First-principles data

[r2SCAN+rVV10] short-circuited TiN(111)/Al0.67Sc0.33N(0001)/TiN(111) capacitor with a wurtzite film and Ti-terminated electrodes, 6 cation planes thick, ordered alloy with zigzag chains of the rarer cation, rock-salt TiN strained to fit the film, abrupt single-domain model, at the interface that the polarization points away from (remark: not checked against measurements; the electrode is strained by up to 5.6%): number of contacts per unit area between film Sc and electrode Ti atoms = 14.5 per nm², smallest interatomic separation between film-side Sc and electrode-side Ti = 2.70 Å, mean separation of film Sc and electrode Ti atoms in contact across the interface = 3.18 Å